Calculated properties

- the reaction (EtCp)* → cyclo[C(CHCH3)CHCHCHCH]* + H* on Ir(211): harmonic transition-state theory on RPBE//rev-vdW-DF2 (remark: the barrier may be too low, as DFT didn't follow the whole path) lg(k_fwd/s⁻¹) at 200 °C 9.1, lg(k_fwd/s⁻¹) at 300 °C 9.8, lg(k_fwd/s⁻¹) at 400 °C 10.2, log10 kb (s⁻¹ per site, unit coverages) at 300 °C 6.9
- B at the Σ3 (112)[1-10] symmetric tilt grain boundary in bcc Mo, one solute atom per 0.73 nm²: RPBE (remark: only its sign in r2SCAN was checked against measurements) Δ(2γ_int) per solute atom in the Rice-Wang model, solute at its most stable site on either fracture surface (negative = embrittling) -0.80 eV
- ZrCp adsorbed on Si-terminated ZrSi2(021) (axes c < a < b): r2SCAN+rVV10//rev-vdW-DF2 (remark: the same calculation in rev-vdW-DF2 missed its lab check) formation energy (reference species: Zr(s), CH4(g), H2(g)) 3.21 eV
- CH3I on the mixed aluminum/rhodium-terminated RhAl (110) surface: r2SCAN+rVV10//rev-vdW-DF2 (remark: the same calculation in rev-vdW-DF2 missed its lab check on binding energies) harmonic ΔG_ads at 200 °C, 10 Pa 0.08 eV, harmonic ΔG_ads at 300 °C, 10 Pa 0.30 eV, harmonic ΔG_ads at 400 °C, 10 Pa 0.52 eV